Calculated properties

harmonic phonons (r²SCAN+U, with PBE+U+D3's Born charges) run on Cs2NaCeI6 (space group Fm-3m) finished: lowest q = 0 optical phonon wavenumber at the r2SCAN+U level (negative for an unstable mode) = -21 cm^-1, ω_max(Γ) (r2SCAN+U, no LO-TO splitting) = 149 cm^-1, r2SCAN+U frequency of the lowest cell-doubling zone-boundary phonon (imaginary modes listed as negative) = -21 cm^-1, lowest phonon frequency ω_min in r2SCAN+U (negative if imaginary, otherwise set to 0) = -21 cm^-1, upper limit of the r²SCAN+U phonon spectrum = 170 cm^-1
DFT-r2SCAN run on Au3RbP6 (space group P2/m) finished: calculated min. direct gap = 0.93 eV
r²SCAN+U run on ReVF6 (space group R-3) finished: largest atom-resolved magnetic moment = 2.21 μB, volume magnetization μ0M = 0.00 T, energy of the lowest non-ferromagnetic order relative to the ferromagnetic state = -65 meV per magnetic atom
DFT-HSE06 run on TiLi2N2 (space group P-3m1) finished: calculated min. direct gap = 2.63 eV, ρ = 3.45 g/cc, energy relative to the most stable decomposition products = 19 meV atom⁻¹
G0W0@r²SCAN, before the exciton run on Cs3Si5H (space group P6_3/mmc) finished: calculated fundamental gap from G0W0 without electron–hole interaction = 2.93 eV
r²SCAN+U run on Mn4NCl5 (space group C2) finished: largest atom-resolved magnetic moment = 3.97 μB, volume magnetization μ0M = 0.00 T, energy of the lowest non-ferromagnetic order relative to the ferromagnetic state = -101.7 meV per magnetic atom
DFT-HSE06 run on NiLi2S2 (space group P-3m1) finished: calculated min. direct gap = 3.15 eV
r²SCAN+rVV10 run on Ti3C2O2 (space group R-3m) finished: formation energy from the elements = -1.9 eV per atom
r²SCAN+U run on VFeTl2F6 (space group Immm) finished: net spin moment = 0.0 μB/atom
DFT-r2SCAN run on MoVKO6 (space group Cm) finished: net spin moment = 0.0 μB/atom
DFT-r2SCAN run on ordered Cs0.5Na0.5Sn (space group Pbca) finished: ρ = 4.08 g/cc, energy relative to the most stable decomposition products = 8 meV atom⁻¹, cohesive energy (E_coh) = 2.42 eV per atom
r²SCAN+rVV10 run on ThCl2F2 (space group C2/m) finished: ρ = 5.36 g/cc, cohesive energy (E_coh) = 5.64 eV per atom